Simulation summary

DFT (PBEsol) run on PdSeS [Pca21] finished: cell volume per atom = 20 Å^3/atom
revTPSS run on HfZr3N4 [Pm-3m] finished: cell volume per atom = 12 Å^3/atom